Computed values

MACE-MPA-0 (machine-learned potential) gives SnMoSe4 (P21/m) (remark: doubtful: it includes the strain energy of another functional's geometry) a formation energy of -0.3 eV atom⁻¹. DFT-PBEsol predicts that rock-salt ScSe has a formation energy of -1.7 eV atom⁻¹. DFT (LDA) predicts that MoCr2Ge6 (C222) has a formation energy of 0.0 eV atom⁻¹. LAK predicts that Au2CuSn3 (P-6m2) (remark: doubtful: it includes the strain energy of another functional's geometry) has a formation energy of 0.1 eV atom⁻¹. DFT-PBEsol predicts that HfZr4Ti2N7 (Cm) has a formation energy of -1.9 eV atom⁻¹. PBEsol+D3(BJ) gives Ga8P5N3 (I-4m2) (remark: doubtful: it includes the strain energy of another functional's geometry) a formation energy of -0.3 eV atom⁻¹. PET-OMat-S (machine-learned potential) predicts that hexagonal Co2P has a formation energy of -0.5 eV atom⁻¹. In experiments on Co2P (Pnma), the formation enthalpy is -196 kJ/mol (298 K). SevenNet-l3i5 (machine-learned potential) predicts that BaGe3 (P6_3/mmc) has a formation energy of -0.4 eV atom⁻¹. DFT-r2SCAN predicts that CoCu (P-6m2) (remark: doubtful: it includes the strain energy of another functional's geometry) has a formation energy of 0.1 eV atom⁻¹. DFT-PBEsol gives ZrSnHf2Si2O12 (C2) a formation energy of -2.7 eV atom⁻¹. PET-OMAD-S (machine-learned potential) predicts that CsBSe3 (P2_1/c) has a formation energy of -0.6 eV atom⁻¹. DFT-PBE gives CsSeO4 (I4_1/amd) (remark: doubtful: it includes the strain energy of another functional's geometry) a formation energy of -0.8 eV atom⁻¹. DFT-PBEsol predicts that WTiN2 (P-3m1) (remark: doubtful: it includes the strain energy of another functional's geometry) has a formation energy of -1.1 eV atom⁻¹. DFT-PBEsol predicts that Cu2CdSnO4 (C2/m) has a formation energy of -1.1 eV atom⁻¹. SevenNet-l3i5 (machine-learned potential) predicts that MgSnZn4O6 (Cm) has a formation energy of -1.5 eV atom⁻¹. DFT-PBEsol gives NbRh (P4/mmm) a formation energy of -0.4 eV atom⁻¹. DFT-PBEsol predicts that Ge4SnSiN8 (R3m) has a formation energy of -0.1 eV atom⁻¹. SevenNet-l3i5 (machine-learned potential) gives Ga3As2Sb (Imm2) a formation energy of -0.3 eV atom⁻¹. PET-OMAD-S+D3(BJ) (machine-learned potential) gives AlInPAs (I212121) a formation energy of -0.3 eV atom⁻¹. rev-vdW-DF2 predicts that In2S2Te (C2) has a formation energy of -0.5 eV atom⁻¹. rSCAN predicts that a freestanding sheet of Y2C2IBr (remark: doubtful: it includes the strain energy of another functional's geometry) has a formation energy of -1.3 eV atom⁻¹. DFT-r2SCAN gives a freestanding sheet of WMoSe3Te (C2/m) (1-layer-thick film) (remark: doubtful: it includes the strain energy of another functional's geometry) a formation energy of -0.5 eV atom⁻¹. DFT-PBE gives MoRu (P-6m2) a formation energy of 0.1 eV atom⁻¹. DFT-r2SCAN predicts that BiOBr (Pnma) has a formation energy of -1.2 eV atom⁻¹. Experimentally, BiOBr (P4/nmm) has a formation enthalpy of -297 kJ/mol, or -1.03 eV/atom. DFT-PBE gives Sn3CSi20 (P3m1) a formation energy of 0.1 eV atom⁻¹. SevenNet-0+D3(BJ) (machine-learned potential) predicts that BiAsF10 (P4/m) has a formation energy of -1.8 eV atom⁻¹. DFT (LDA) gives TiSnF8 (Cmmm) a formation energy of -3.1 eV atom⁻¹. PBE+D3(BJ) gives Nb3WS5Te3 (Cm) a formation energy of -0.8 eV atom⁻¹. DFT (LDA) gives K4Mg4Sb3As (I4mm) a formation energy of -0.7 eV atom⁻¹. DFT-PBEsol predicts that PtFeCo3Ni3 (C2/m) has a formation energy of 0.0 eV atom⁻¹. DFT (LDA) gives AlGa2BP4 (P-42m) a formation energy of -0.3 eV atom⁻¹. DFT (LDA) gives a sheet of InGaSeTe (R3m) (1 layer) a formation energy of -0.4 eV atom⁻¹.